scalar-relativistic r²SCAN gives the Cr + Kr system (two neutral atoms in free space) (lowest electronic state found, classical scattering by the repulsive part of the potential, Cr striking Kr at rest, by laboratory energy) (remark: not checked against measurements) a nuclear stopping power per unit atomic number density at 162 eV of 311 eV Å², a nuclear stopping power per unit atomic number density at 486 eV of 563 eV Å², a nuclear stopping power per unit atomic number density at 1620 eV of 977 eV Å² and a nuclear stopping power per unit atomic number density at 4861 eV of 1440 eV Å².
ωB97M-V//ωB97X-D3(BJ) gives dissociative electron ionisation of an isolated C6HF5 molecule giving neutral C6F5, H⁺ and 2 outgoing electrons (parent molecule: pentafluorobenzene) a thermochemical threshold at 0 K of 18.56 eV.